First-principles data

DFT (PBE) predicts that rock-salt sodium fluoride (-2% biaxial strain in the (111) plane) has a lowest optical phonon at the zone centre (negative if imaginary) of 242.2 cm⁻¹, a mean electronic relative permittivity of 1.858, a long-wavelength refractive index (mean over directions) of 1.363 and a birefringence (extraordinary less ordinary index) of 0.000. Experimentally, unstrained NaF (Fm-3m) has a refractive index of 1.326 (single crystal, average index). Experimentally, unstrained NaF (NaCl structure, Fm-3m) has an electronic permittivity of 1.74 (square of refractive index).
PET-OMat-S (machine-learned potential) predicts that α-cobalt sulphate has a lowest optical phonon at the zone centre (negative if imaginary) of 120.8 cm⁻¹.